Simulation summary

formula, space group, system, method, remark, result
orthorhombic MgRuB4, Cmmm, -, r²SCAN, -, ΔEf -0.2 eV per atom
triclinic (H3O)LiSeO4, P1, -, r²SCAN, -, magnetic moment per atom 0.0 Bohr magnetons per atom
orthorhombic LuTcB4, Cmmm, -, r²SCAN, -, magnetic moment per atom 0.0 Bohr magnetons per atom
ilmenite-type ZnTiO3, -, -, r²SCAN, -, highest Γ-point phonon frequency without LO–TO splitting 704 cm⁻¹; wavenumber of the most intense Raman band in the 120–400 cm⁻¹ region 335 cm⁻¹; Raman efficiency of the most intense line between 120 and 400 cm⁻¹ 395.5 10⁻⁹ per cm and steradian; total Raman scattering efficiency in the 120–400 cm⁻¹ range (excluding LO modes) 1112.8 10⁻⁹ per cm and steradian; area of the most intense Raman band in the 120–400 cm⁻¹ range as a percentage of the full-spectrum area 17 %
NaSeCN, R3m, wavelength: 1550, "crystal optics for second-harmonic generation (r2SCAN's bands, shifted to HSE06's gap)", -, birefringence at 1550 nm 0.346; shortest phase-matching SHG output wavelength 307 nm
Th2Re3Tc, P63/mmc, -, linear response in PBEsol, -, electron-phonon coupling constant 0.62
CsRb2BiF6, Pmmm, -, HSE, -, atomic volume 21 Å^3/atom
cubic MgPd3, Pm-3m, -, "a learned potential, at 300 K with vibrations, on a structure that the potential relaxed and DFT didn't", -, "finite-temperature volume V at 300 K (MLIP, vibrations included) 14.99 Å^3/atom"
orthorhombic ThAs2, Pnma, -, HSE06 with spin-orbit coupling, -, "energy gap Eg from HSE06 with spin-orbit interaction 0.00 eV; E_inv (HSE06, negative for inverted bands) 0.25 eV; topological gap (HSE06) 0.00 eV"
trigonal Pd3IrTe4, P-3m1, -, r²SCAN, -, ΔEf -0.3 eV per atom
monoclinic NaLiTeO4, P2/m, -, r²SCAN, -, static dielectric constant ε0 8
rhombohedral Na3IrF6, R-3, -, r2SCAN+rVV10, without LO-TO splitting, top zone-centre optical mode 563 cm⁻¹
hexagonal HgAlO2, P63/mmc, -, r²SCAN, the magnetic order is undecided, magnetic moment per atom 0.1 Bohr magnetons per atom
Cr2SeSCl2, Pmm2, -, r2SCAN+rVV10, -, "electron DOS mass 2.33 mₑ; m*e along the lightest axis 0.17 mₑ; heaviest principal electron mass 38.23 mₑ; CB to CB+1 separation ΔE at the CBM k-point 0.16 eV; m*_DOS,h 1.34 mₑ; smallest principal effective mass of holes 0.34 mₑ"
cubic LiRhO2, -, -, r²SCAN, -, calculated smallest valence-to-conduction band separation at the same k-point 1.85 eV
triclinic NaVO3·H2O, P1, -, r2SCAN+rVV10, -, magnetic moment per atom 0.0 Bohr magnetons per atom
BiGaTe, R-3m, -, r2SCAN+D4, -, magnetic moment per atom 0.0 Bohr magnetons per atom
HoZrN2, R-3m, -, "PBEsol, harmonic", -, "highest phonon frequency calculated with PBEsol 552 cm⁻¹; most negative phonon frequency (PBEsol, 0 if no imaginary modes) 0 cm⁻¹; PBEsol frequency of the lowest zone-center optical mode (imaginary given as negative) 142 cm⁻¹"
Ba2LuBiO6, Fm-3m, -, DD-r2SCANH with spin-orbit coupling, -, excess of the smallest direct bandgap over the fundamental bandgap at the DD-r2SCANH level 0.12 eV
hexagonal ThAl3, P63/mmc, -, "PBEsol, at 300 K with vibrations", -, "finite-temperature volume V at 300 K (DFT-PBEsol, vibrations included) 20.99 Å^3/atom"
NaPa3O8, Cmmm, -, HSE, -, calculated smallest valence-to-conduction band separation at the same k-point 4.63 eV
orthorhombic YB3O6, Ibam, -, r²SCAN, -, calculated electronic band gap 5.6 eV
rhombohedral KScS2, R-3m, -, HSE, -, calculated electronic band gap 2.8 eV
tetragonal Na2La2Ti3O10, I4/mmm, -, "r2SCAN, of the electrons alone, at long wavelengths", -, refraction index 2.155; birefringence Δn 0.164
orthorhombic YBC, Cmcm, -, r2SCAN+rVV10, -, theoretical density 4.79 g/cm³; crystal binding energy relative to isolated atoms 6.69 eV per atom; DOS at the Fermi level 0.184 per eV per atom
orthorhombic Li6NiZn2Si3, Imm2, -, r²SCAN, -, median-to-maximum ratio of the plasma frequencies along the three principal axes 0.95
orthorhombic B3C2N2F3, Amm2, -, r2SCAN+rVV10, -, atomic volume 9 Å^3/atom
triclinic Na2As2SeS3, P1, -, HSE, -, calculated electronic band gap 2.2 eV
cubic K3BiF6, Fm-3m, -, HSE, -, high-frequency dielectric constant ε∞ 1.99; wavenumber of the lowest optical phonon at the Γ point -108 cm⁻¹; maximum phonon frequency ω_max at Γ (with NAC) 483 cm⁻¹
sulvanite-type Cu3VSe4, -, -, "derived from AMSET without the carriers' screening of phonons (r2SCAN's bands fitted to HSE06's, with spin-orbit coupling), and from the phonons' Boltzmann equation (r2SCAN)", -, peak n-type ZT at 300 K with the calculated lattice thermal conductivity 0.070
rhombohedral AgSn3SbTe5, R3m, -, r²SCAN, -, atomic volume 31 Å^3/atom
orthorhombic CsTaB2O6, Amm2, -, "a learned potential, harmonic, on a structure that the potential relaxed and DFT didn't", -, "lowest Γ-point optical phonon frequency from a machine-learned potential (negative if imaginary) -117 cm⁻¹; highest Γ-point phonon frequency without LO-TO splitting (machine-learning potential) 1400 cm⁻¹; lowest vibrational wavenumber among modes that double the unit cell (machine-learned force field, negative when imaginary) -118 cm⁻¹; largest imaginary phonon frequency from a machine-learning potential (given as negative, 0 if none) -118 cm⁻¹; highest phonon frequency from a machine-learned interatomic potential 1557 cm⁻¹"